Relaxed structures from a DFT study of a Ga vacancy near the interface of SiO2 on GaN(1-100)

They can include metastable forms and reference structures, such as a clean host or a free molecule. Learned potentials proposed many of the starting structures, and made any amorphous part.

A periodic cell (Ga159H8N160O140Si70, charge +4, net moment 1 μB), relaxed in HSE06:
537
Lattice="12.7344 10.3688 0 -12.7344 10.3688 0 -0.7418 0.9081 25.2844" pbc="T T T"
N -1.87 4.684 0.391
N -1.849 15.069 0.439
Ga -1.855 2.711 0.565
N 1.388 4.745 0.646
N 4.58 4.824 0.636
Ga -1.819 7.947 0.632
Ga 1.386 8.062 0.588
N 10.84 9.883 0.64
N -11.276 10.033 0.599
N 1.456 10.037 0.612
Ga -1.835 13.102 0.599
N 4.562 15.207 0.631
Ga -1.809 18.298 0.643
Ga 1.388 18.405 0.592
Ga 1.395 2.781 0.667
N -5.033 4.611 0.692
Ga -5.011 8.026 0.686
Ga 7.733 8.015 0.693
N -1.884 9.892 0.655
Ga 1.396 13.17 0.685
N -5.045 14.982 0.733
N 1.387 15.119 0.674
Ga -8.189 8.055 0.795
Ga 4.553 8.065 0.797
N -8.114 10.013 0.829
N 4.61 10.009 0.835
Ga -8.14 13.237 0.801
Ga 4.581 13.254 0.798
N -5.043 9.993 0.914
N 7.683 9.982 0.908
Ga 7.714 13.066 0.921
Ga -5.012 13.069 0.958
Ga -0.306 5.434 1.338
Ga -0.23 0.224 1.458
Ga -3.421 5.365 1.518
Ga 2.989 5.494 1.499
Ga -0.219 10.621 1.485
Ga -3.405 15.734 1.543
Ga -0.261 15.791 1.467
N -0.236 2.181 1.553
Ga -6.578 5.429 1.635
N -3.396 7.313 1.621
N -0.188 7.37 1.589
N -0.228 12.561 1.586
Ga 2.96 15.849 1.589
N -3.401 17.681 1.63
N -0.191 17.744 1.589
Ga 6.155 5.427 1.676
N -6.58 7.375 1.689
N 2.907 7.416 1.685
N 6.146 7.365 1.701
Ga -9.751 10.643 1.667
Ga -3.393 10.588 1.717
Ga 9.335 10.576 1.705
Ga 2.979 10.665 1.682
N -3.338 12.529 1.736
N 9.39 12.523 1.715
N -9.763 12.605 1.688
N 2.973 12.606 1.692
N 2.914 17.794 1.676
Ga -6.593 10.641 1.834
Ga 6.138 10.642 1.831
N 6.102 12.577 1.832
N -6.638 12.586 1.863
N -0.282 4.772 3.293
Ga -0.268 2.797 3.372
N -3.401 4.778 3.409
N 2.956 4.807 3.436
Ga -3.408 7.984 3.445
Ga -0.252 8.047 3.395
N -0.208 9.979 3.385
Ga -0.225 13.195 3.419
N -3.412 15.152 3.434
N -0.236 15.159 3.36
N 2.96 15.18 3.44
Ga -0.216 18.362 3.411
N -0.228 20.338 3.358
Ga -3.39 2.821 3.498
Ga 2.965 2.842 3.488
Ga -9.788 8.021 3.493
Ga -6.585 8.01 3.516
Ga 6.171 8.014 3.515
Ga 9.348 7.971 3.455
Ga 2.961 8.066 3.484
N -3.386 9.937 3.529
N 9.339 9.93 3.519
N -9.757 9.998 3.495
N 2.961 9.988 3.504
Ga -3.369 13.201 3.522
Ga 2.959 13.222 3.507
N 6.141 15.173 3.488
N -6.596 9.97 3.62
N 6.138 9.952 3.614
Ga -6.594 13.236 3.628
Ga 6.136 13.223 3.599
N -6.652 15.191 3.582
Ga 1.306 5.554 3.876
N 1.334 2.214 4.346
Ga -1.826 5.441 4.306
Ga -11.397 10.554 4.306
Ga -1.798 15.786 4.347
Ga 1.346 15.806 4.34
N -1.787 2.183 4.399
Ga -4.988 5.431 4.373
Ga 4.473 5.507 4.43
N -8.196 7.394 4.426
N -4.977 7.378 4.421
N -1.783 7.376 4.382
N 1.351 7.351 4.404
N 4.528 7.409 4.438
N 7.757 7.376 4.43
Ga -1.78 10.614 4.375
Ga 1.354 10.607 4.382
Ga 7.764 10.602 4.445
Ga 10.944 10.582 4.366
N -1.78 12.56 4.418
N 1.352 12.557 4.397
N 7.765 12.56 4.444
Ga -4.978 15.807 4.403
Ga 4.538 15.813 4.394
N -1.785 17.738 4.39
N 1.352 17.772 4.416
Ga -8.195 10.636 4.464
Ga -4.967 10.61 4.451
Ga 4.538 10.616 4.465
N -8.223 12.639 4.508
N -4.971 12.571 4.46
N 4.53 12.564 4.467
Ga 1.329 2.326 6.202
Ga -1.83 2.807 6.215
N -4.992 4.784 6.218
N -1.805 4.777 6.169
Ga 1.369 7.913 6.239
Ga -1.811 8.05 6.2
N 1.4 9.863 6.231
N -11.376 10.04 6.209
N -1.773 9.975 6.223
N 10.93 9.961 6.215
Ga -1.787 13.201 6.242
Ga 1.364 13.214 6.223
N -5.002 15.166 6.247
N -1.801 15.16 6.207
N 1.362 15.17 6.195
N 4.551 15.171 6.238
Ga -1.783 18.366 6.228
Ga 1.369 18.388 6.248
Ga -8.178 8.013 6.261
Ga -4.984 8.028 6.253
Ga 4.62 7.989 6.267
Ga 7.791 8.029 6.255
N 4.536 9.919 6.289
N -8.174 9.978 6.272
N -4.972 9.983 6.281
N 7.754 9.972 6.274
Ga -8.224 13.236 6.325
Ga -4.966 13.21 6.275
Ga 4.544 13.217 6.275
Ga 7.746 13.195 6.263
N 4.318 4.988 6.52
N -9.8 12.548 7.143
N 2.946 12.547 7.149
Ga 2.947 15.815 7.14
N -0.257 2.186 7.164
Ga -3.456 5.432 7.153
N -6.58 7.388 7.169
N -3.358 7.377 7.151
N -0.194 7.369 7.21
N 6.187 7.396 7.195
Ga -9.752 10.532 7.187
Ga -6.576 10.629 7.166
Ga -3.366 10.623 7.165
Ga -0.188 10.592 7.159
Ga 2.955 10.602 7.169
Ga 6.15 10.608 7.17
Ga 9.348 10.609 7.165
N -0.205 12.543 7.154
N -6.602 12.619 7.166
N -3.382 12.575 7.188
N 6.152 12.561 7.164
N 9.347 12.571 7.18
Ga -6.499 15.849 7.237
Ga -3.367 15.794 7.169
Ga -0.215 15.804 7.154
Ga 6.147 15.803 7.154
N -3.363 17.745 7.167
N -0.196 17.771 7.208
N 2.953 17.782 7.201
Ga -0.262 20.903 7.187
Ga -0.575 5.545 7.334
N 3.101 7.001 7.27
N 3.338 5.589 7.38
N 3.095 4.987 8.644
Ga -9.75 13.215 8.924
Ga -0.228 2.817 8.997
N -3.366 4.794 8.986
N -0.199 4.785 8.984
Ga -6.585 8.029 9.011
Ga -3.36 8.03 8.992
Ga 6.19 8.055 9.037
N 2.972 9.918 8.975
N -9.767 9.976 9.006
N -6.582 9.992 8.981
N -3.366 9.979 8.988
N -0.192 9.975 8.991
N 6.16 9.984 8.99
N 9.363 9.982 8.992
Ga -6.539 13.22 9.012
Ga -3.374 13.211 9.033
Ga -0.209 13.203 8.985
Ga 2.967 13.213 8.972
Ga 6.166 13.211 8.997
Ga 9.34 13.204 9.026
N -6.512 15.174 9.019
N -3.361 15.161 9.004
N -0.208 15.163 8.988
N 2.963 15.171 8.966
N 6.179 15.165 8.987
Ga -3.341 18.392 9.002
N -0.196 20.345 9.011
Ga 3.003 7.999 9.134
Ga -0.169 8.062 9.099
Ga -0.167 18.38 9.079
Ga 2.965 18.386 9.076
N 1.403 2.233 9.825
Ga 1.376 5.521 9.848
N -8.175 12.601 9.842
N -1.794 2.21 9.938
Ga -4.971 5.414 9.946
Ga 4.674 5.495 9.902
N -4.958 7.368 9.854
N -1.764 7.368 9.945
N 7.79 7.37 9.877
Ga -11.339 10.589 9.948
Ga -8.17 10.607 9.919
Ga -4.981 10.63 9.884
Ga -1.781 10.625 9.921
Ga 1.398 10.582 9.944
Ga 4.564 10.598 9.918
Ga 7.752 10.639 9.892
Ga 10.944 10.609 9.933
N 1.384 12.539 9.861
N -1.787 12.577 9.943
N 4.567 12.552 9.865
Ga 1.381 15.825 9.916
Ga 4.566 15.814 9.881
Ga -1.842 5.425 10.007
N -8.17 7.399 9.978
N 4.6 7.409 10.006
N -4.981 12.587 9.957
N 7.748 12.593 9.952
Ga -4.907 15.791 9.978
Ga -1.78 15.785 9.967
N -1.767 17.743 9.963
N 1.417 7.418 10.067
N 1.411 17.774 10.084
Ga 1.397 2.878 11.634
N 1.417 4.845 11.62
N 4.563 4.804 11.648
Ga 1.387 13.243 11.647
Ga -4.95 8.04 11.651
Ga 7.796 8.048 11.671
N -8.187 9.973 11.724
N -4.997 9.985 11.672
N -1.77 9.956 11.722
N 4.543 9.969 11.73
N 7.733 9.99 11.68
N 10.957 9.962 11.736
Ga -8.169 13.214 11.675
Ga 4.561 13.22 11.674
N 1.372 15.204 11.717
N 4.572 15.175 11.675
Ga -1.786 2.845 11.793
N -4.932 4.785 11.794
N -1.812 4.795 11.808
Ga -1.764 8.016 11.79
N -11.337 9.947 11.757
N 1.402 9.935 11.756
Ga -5.003 13.206 11.833
Ga -1.776 13.226 11.793
Ga 7.719 13.212 11.827
N -4.93 15.148 11.812
N -1.815 15.172 11.81
Ga -1.76 18.377 11.797
Ga -8.148 8.031 11.855
Ga 4.6 8.05 11.897
Ga 1.427 18.387 12.037
Ga 1.436 8.036 12.074
N -9.774 12.597 12.503
N 2.96 12.6 12.52
N -0.143 2.157 12.591
Ga 3.003 5.427 12.642
N -6.472 7.338 12.601
N 6.268 7.335 12.616
N -3.399 7.423 12.642
Ga -3.394 10.586 12.601
Ga 9.335 10.589 12.613
N -3.381 12.517 12.644
N -0.15 12.517 12.613
N 9.347 12.523 12.643
Ga -0.181 5.38 12.717
Ga -6.583 10.549 12.674
Ga -9.759 10.616 12.727
Ga -0.189 10.556 12.701
Ga 2.974 10.632 12.732
Ga 6.149 10.56 12.68
N -6.635 12.515 12.717
N 6.1 12.516 12.72
Ga -6.567 15.755 12.662
Ga 2.995 15.787 12.659
Ga 6.153 15.753 12.658
N -3.399 17.798 12.661
Ga -0.19 20.92 12.704
Ga -3.39 5.447 12.835
Ga -0.197 15.743 12.765
Ga -3.37 15.818 12.838
N -0.219 7.32 12.895
N -0.227 17.699 12.914
N 3.114 7.369 13.104
N 3.112 17.747 13.096
H -3.35 12.785 13.629
H 9.378 12.798 13.626
O 2.864 4.444 14.114
Si 0.054 2.77 14.233
O -0.12 4.355 14.2
O -6.624 9.534 14.181
O 6.094 9.53 14.18
O -0.195 9.596 14.25
O -3.559 9.772 14.186
O 9.161 9.779 14.198
H -9.832 10.28 14.207
H 2.894 10.258 14.203
Si -9.838 13.229 14.153
Si 2.902 13.239 14.169
O -6.783 14.779 14.162
O 2.889 14.821 14.15
O 6.003 14.777 14.174
Si -6.351 7.965 14.256
Si 6.387 7.966 14.273
Si -3.505 8.181 14.258
Si 0.047 13.127 14.256
Si -6.979 13.207 14.335
Si 5.765 13.21 14.337
O -0.181 14.705 14.251
Si -3.505 18.556 14.274
O -0.207 19.988 14.267
Si -0.566 8.068 14.523
Si -0.567 18.453 14.532
O -3.249 5.027 14.589
O -3.279 15.415 14.6
O 1.516 2.286 14.762
O -8.464 12.721 14.804
O 1.519 12.666 14.778
O 4.28 12.725 14.81
O -7.514 7.07 14.925
O 5.223 7.066 14.936
Si 3.649 7.473 14.915
O -4.892 7.595 14.876
O 7.841 7.605 14.898
O -2.112 7.749 14.92
Si 3.647 17.855 14.899
O -2.114 18.136 14.941
O -1.09 1.967 15.026
O -1.072 12.28 15.045
O -6.068 12.535 15.44
O 6.67 12.513 15.435
O -9.019 8.921 15.681
O 3.703 8.908 15.688
O 2.866 6.427 15.846
O 0.178 7.373 15.757
O 2.858 16.82 15.839
O 0.174 17.756 15.766
Si -3.371 4.713 16.168
Si -3.382 15.075 16.172
O -4.85 14.515 16.507
O 7.908 14.488 16.488
Si -1.36 2.306 16.588
O -2.326 3.565 16.605
Si -1.378 12.647 16.591
O -2.374 13.882 16.565
Si -5.471 13.081 16.841
Si 7.279 13.061 16.827
O 8.257 11.838 17.126
O 0.052 2.705 17.243
O -3.147 5.892 17.241
O -4.496 11.858 17.15
Si -8.831 9.167 17.296
Si 3.898 9.16 17.302
O 0.012 13.085 17.264
O -3.108 16.224 17.264
Si 0.104 7.574 17.383
O -1.973 11.382 17.387
O 10.78 11.403 17.373
Si 0.102 17.951 17.392
Si 2.792 6.401 17.485
Si 2.793 16.783 17.476
O 0.406 9.148 17.58
O -9.945 10.288 17.64
O 2.79 10.286 17.647
O 0.397 19.528 17.588
O 1.25 6.571 17.929
O 1.254 16.952 17.933
O -9.096 7.708 17.956
O 3.63 7.7 17.963
O -7.45 9.636 18.017
O 5.284 9.625 18.012
O -6.44 13.334 18.086
O 6.32 13.321 18.078
O 3.429 15.465 18.148
O 3.429 5.087 18.16
O -1.254 7.274 18.174
Si -3.375 11.447 18.194
Si 9.373 11.43 18.175
O -1.247 17.644 18.197
Si -11.293 9.987 18.484
Si 1.438 9.983 18.484
Si -2.624 6.547 18.617
Si -2.61 16.902 18.637
Si 0.439 2.502 18.799
O -3.712 10.033 18.811
O 9.052 10.002 18.771
Si 0.434 12.871 18.807
O 1.645 3.466 19.113
O -3.79 7.524 19.143
O -11.916 11.335 19.064
O 0.807 11.33 19.057
O 1.654 13.826 19.09
O -3.794 17.87 19.142
Si 3.104 4.02 19.345
O -3.296 12.607 19.319
O 9.422 12.577 19.315
Si 3.108 14.393 19.328
O -8.583 13.177 19.4
O 4.161 13.184 19.372
Si -6.999 12.931 19.538
Si 5.741 12.928 19.523
Si 5.634 9.85 19.607
Si -7.104 9.853 19.614
O -0.789 2.936 19.73
O 1.841 9.008 19.683
O 1.845 19.379 19.678
Si -4.185 8.909 19.846
Si 8.56 8.9 19.825
O 6.039 11.389 19.849
O -0.768 13.303 19.774
O -2.309 5.601 19.917
O -6.69 11.392 19.857
O 6.949 8.99 20.039
O -2.3 15.972 19.951
O -5.796 8.986 20.057
Si -2.132 2.387 20.409
Si -2.127 12.763 20.429
O -8.419 9.564 20.535
O 4.319 9.557 20.53
O 6.382 13.786 20.747
O 3.124 4.681 20.81
Si -9.815 8.778 20.837
Si 2.919 8.782 20.84
O -6.354 13.791 20.758
O 3.124 15.044 20.798
O 3.305 7.239 20.94
O 3.309 17.604 20.921
O -1.841 11.286 20.984
O 10.913 11.287 20.971
O -4.578 5.327 21.148
O 5.478 5.829 21.242
O -3.316 9.102 21.22
O 9.426 9.108 21.196
O -4.571 15.695 21.183
O 5.472 16.191 21.237
Si -2.98 5.07 21.296
Si -2.972 15.44 21.33
O -2.645 3.494 21.463
Si 3.879 5.886 21.524
O -2.643 13.861 21.488
Si 6.685 15.156 21.534
Si 3.872 16.252 21.518
Si -6.048 15.159 21.552
O -0.684 8.983 21.788
Si -2.028 9.91 21.795
O -0.679 19.346 21.774
Si -2.019 20.277 21.777
O -10.673 9.151 22.147
O 2.061 9.163 22.15
O -2.412 5.756 22.694
O -2.401 16.114 22.73
Si 0.58 9.287 22.784
Si 0.58 19.646 22.779
O 3.493 5.78 23.113
O -12.43 10.862 23.12
O 0.299 10.867 23.134
O 3.478 16.155 23.104
O -6.044 15.059 23.185
O 6.713 15.058 23.166
O -2.222 10.401 23.325
O 10.515 10.4 23.304
O 8.198 11.024 23.834
O -4.526 11.06 23.844
O -7.307 11.071 23.898
O 5.412 11.058 23.9
O -10.108 11.253 23.852
O 2.617 11.256 23.861
O -4.48 6.644 23.963
O -4.468 16.977 24.003
Si -2.879 6.463 24.07
O -7.118 6.829 24.148
Si -2.861 16.824 24.11
Si -5.846 5.867 24.238
O 5.63 6.836 24.167
O 0.555 8.425 24.156
Si -11.641 11.649 24.246
O 0.547 18.793 24.151
Si -2.989 11.407 24.283
Si 9.734 11.384 24.266
Si 1.086 11.661 24.258
Si -5.844 16.225 24.268
O -2.652 2.578 24.355
O 0.791 2.844 24.362
Si 4.044 6.615 24.358
O -2.263 7.889 24.396
O -2.638 12.965 24.384
O 0.778 13.219 24.38
Si 4.024 16.989 24.356
O -2.286 18.274 24.385
O -9.276 8.094 24.528
H -5.701 8.746 24.458
H 7.018 8.732 24.465
Si -5.881 11.547 24.55
Si 6.848 11.528 24.539
Si -8.706 11.666 24.495
Si 4.021 11.67 24.5
O 3.444 8.072 24.553
O -8.667 13.259 24.553
O 4.069 13.259 24.555
O -5.809 13.118 24.684
O 6.941 13.099 24.656
H 0.694 5.97 24.957
H 0.675 16.361 24.992
